[r2SCAN with a full core hole] In-Ga-Zn oxide (amorphous, 2:1:3 metal atomic ratio), O atom (neighbours Zn at 1.94 Å (which has 4 O), In at 2.10 Å (6 O), In at 2.13 Å (6 O), In at 2.32 Å (6 O)), non-defective cell, melt-quench realization 1, spectrum broadened by 1 eV, photon energies calibrated using the experimental ZnO peak (remark: such values missed their lab check; a learned potential made the glass): onset of the O K-edge absorption (where the cross-section reaches 0.25 Mb) = 531.98 eV, centroid of the O K-edge absorption (over 528 to 548 eV) = 538.47 eV, peak energy of the O K-edge absorption (1st of 3 peaks) = 533.5 eV, peak energy of the O K-edge absorption (2nd of 3 peaks) = 539.2 eV, peak energy of the O K-edge absorption (3rd of 3 peaks) = 544.8 eV
[PBEsol on HSE06 geometries] GaN, Mn_Ga–Ca_Ga pair, charge -1, spin 2, about Cs symmetry, nucleus: Ga with 4 N at 1.94 to 1.95 Å, 3.14 Å from the atom with the most spin, mean of 2 alike: quadrupole coupling eQVzz/h of ⁶⁹Ga = -3.84 MHz, net spin on the atom (in its Voronoi cell) = 0.012 electrons
[HSE06 on r2SCAN geometries] In-Ga-Zn oxide (amorphous, 1:3:2 metal atomic ratio), O atom (bonded to 2 Ga and 1 Zn at 1.83 to 2.01 Å), pristine, quenched model 6 (remark: such values missed their lab check; a learned potential made the glass): quadrupole coupling C_Q of ¹⁷O = -3.86 MHz
[DD-PBE0 on HSE06 geometries] Si, Se_Si–Pt_Si pair, charge +1, spin 1/2, about C1 symmetry, nucleus: Pt with 3 Si at 2.32 to 2.34 Å and 1 Se at 2.52 Å, part of the defect and with the most spin (remark: transition-metal guests' couplings missed their lab check; sensitive to the k-mesh; much of the isotropic part may be the PAW potential's error; rough, as it's sensitive to the k-mesh; the orbital term is left out, and may be large): isotropic ¹⁹⁵Pt hyperfine coupling a = -210 MHz
[DD-PBE0 on HSE06 geometries] ferroelectric orthorhombic HfO2, Sc_Hf–Mg_Hf pair, charge 0, spin 1/2, about C1 symmetry, nucleus: O with 3 Hf at 2.05 to 2.26 Å, 2.48 Å from the atom with the most spin (remark: a lower, rearranged state exists; the electron may be partly the host's own; the sign means little, as η is near 1): quadrupole coupling eQVzz/h of ¹⁷O = 2.28 MHz
[ωB97X-D3(BJ)] the gas-phase ligand exchange RhCl(PF3)2 + Al(C2H5)3 → Rh(C2H5)(PF3)2 + Al(C2H5)2Cl: Rh-C distance (new bond in the first product) = 2.06 Å, Rh-C Mayer bond order (new bond in the first product) = 0.81, Hirshfeld charge on the Rh in the first product = 0.04 e, Al-Cl distance (new bond in the second product) = 2.11 Å, Al-Cl Mayer bond order (new bond in the second product) = 1.14, Hirshfeld charge on the Al in the second product = 0.56 e
[rev-vdW-DF2//r2SCAN+rVV10] α-cristobalite SiO2(101) terminated by 4.9 non-geminal single silanol groups per nm², reaction O-SiH2Me* + O3 → O-SiHMe(OOOH)* (oxidant's insertion; following O-H* + SiH3Me → O-SiH2Me* + H2; the grafted Si is bonded to one O of the surface), periodic surface cell, 1.63 nm² (remark: not checked against measurements): adsorption energy before reaction (negative if bound) = -0.30 eV, reaction energy (from the separated reactants to the product) = -3.30 eV, reaction energy (from the separated reactants to the product, at the best site found) = -3.66 eV
[PBEsol on HSE06 geometries] ordered Hf0.5Zr0.5O2 (Pc, No. 7), N_O–N_O pair, polar orthorhombic phase, Hf and Zr in alternate (001) planes, charge +1, spin 1/2, on the O site with 1 Hf and 2 Zr at a mean 2.11 Å and the O site with 1 Hf and 2 Zr at a mean 2.11 Å, about C1 symmetry, nucleus: Zr with 5 O at 2.05 to 2.22 Å and 2 N at 2.06 to 2.20 Å, 2.06 Å from the atom with the most spin (remark: the isotropic part lacks core polarization): axial ⁹¹Zr hyperfine coupling b (A∥ = a + 2b) = -2.12 MHz
[rev-vdW-DF2] CH3CH2OH(ads) → CH3CHOH(ads) + H(ads) on Rh(111) with 1.3 nm⁻² of preadsorbed hexafluoroacetylacetonate, 1.57 nm² cell, hfac: hexafluoroacetylacetonate (remark: this method missed its lab check on clean surfaces' barriers; any barrier to entering the layer is left out): energy of the transition state relative to the gas-phase reactant = -0.42 eV
[r2SCAN-D4/SMD//B3LYP-D4] hydrolysis of the Si–O bond in the SiGe cluster model SiH2(GeH3)-OH by H2O in aqueous solution, +3 explicit H2O, pure H2O, associative (remark: this method missed its lab check; in ωB97M-V/SMD it lies below a neighboring minimum, so is no barrier from that side): Gibbs energy of the first transition state relative to the separated reactants (Si-O forms and 2 H transfers, 25 °C) = 76.7 kJ/mol, Gibbs energy of the second transition state relative to the separated reactants (Si-O breaks and 2 H transfers, 25 °C) = 76.3 kJ/mol
[RPBE//rev-vdW-DF2] surface reaction COH* → CO* + H* over ZrSi2(021), Si-terminated, axes c < a < b (remark: not checked against measurements): reaction energy (each species adsorbed separately) = -0.88 eV
[ωB97M-V/SMD//B3LYP-D4] first transition state in the aqueous oxidation of the Si-Si bond of Si(OH)-Si at a corner of a ten-atom cage cut from silicon and capped with H, as on a (111) face (a cluster model of silicon) by H2SO5, 3 further explicit waters, etchant at 1 mol/L, its parts already together, multistep oxidation; at this point: Si-O forms and 2 H transfers: Si-Si Wiberg bond order (bond to the leaving group) = 0.93, intrinsic atomic orbital charge on the central Si = 0.60 e, intrinsic atomic orbital charge on the leaving Si = 0.20 e, Si-O Wiberg bond order (forming bond) = 0.26
[rev-vdW-DF2//r2SCAN+rVV10] surface-fluorinated rutile-type SnO2(110) with an areal F density of 9.3 nm⁻², reaction Sn(C2H5)* + 3 F* → Sn vacancy + SnF3(C2H5)(g) at a top Sn atom (originally bonded to 5 O and 1 F), 1.29 nm^2 surface supercell (remark: not checked against measurements; a state may be metastable; sensitive to the slab's thickness): desorption energy of the etch product = 4.62 eV
[r2SCAN] interstitial Si near the interface of SiO2 on Si(001) (model 3), d = 5.4 Å into Si from interface 1, 4-fold Si coordination for q = +2, 4-fold for q = -1 (remark: one site in one model; the defect moves or rebonds away from this site; the same calculation in HSE06 missed its lab check): effective correlation energy U (charge -1) = 0.41 eV
[rev-vdW-DF2] bare Ru(0001), band of the in-plane vibration of H bonded to three Ru (mixed with the up-and-down vibration of H bonded to three Ru; the highest in wavenumber of 3 such; one mode per cell) at the reacting site after the step SiH2Cl* → SiH2* + Cl* (earlier: SiH2Cl2 dissociates at its bond to Cl), 1.0 nm² cell (remark: such values missed their lab check in r2SCAN+rVV10; two H had left the Si atom beforehand, which the equation doesn't show; the product may have lower forms): harmonic wavenumber = 895 cm-1
[RPBE] single Pd adatom at a type-A step edge (square microfacet) of Ir(111) (remark: the same calculation in r2SCAN+rVV10 missed its lab check on barriers): hopping barrier on the upper terrace = 0.172 eV, hopping barrier along the step's foot = 0.577 eV, barrier for descending the step by a hop, from its upper edge = 0.378 eV, Ehrlich-Schwoebel barrier by a hop (descent saddle less terrace saddle) = 0.095 eV